First-principles data

formula	case	functional	remark	d_F-Xe [Å]	height h above the top non-H atom of the adsorbate-free slab [Å]
clean monoclinic HfO2(-111) slab	F atom (bonded to Xe) of intact adsorbed XeF2, surface coverage 0.76 nm⁻²	r2SCAN+rVV10	at best metastable, as a reacted form is lower	1.96	3.3